Task: estimate the SevenNet-0 (machine-learned potential) result for monoclinic Bi₂In₂Co₃ (C2/m, no. 12).
Answer: lowest optical phonon at the zone centre (negative if imaginary) 70.77 cm⁻¹

Q: What does LDA give for α-Bi₂Se₃?
A: The lowest optical phonon at the zone centre (negative if imaginary) is 46.08 cm⁻¹.

Task: estimate the Stillinger-Weber (force field) result for Zn7S2Se5 (R3m).
Answer: lowest optical phonon at the zone centre (negative if imaginary) 33.04 cm⁻¹

Task: estimate the MACE-MPA-0 (machine-learned potential) result for tetragonal ordered Zn₀.₈Hg₀.₂S (I-4m2, no. 119).
Answer: lowest optical phonon at the zone centre (negative if imaginary) 33.34 cm⁻¹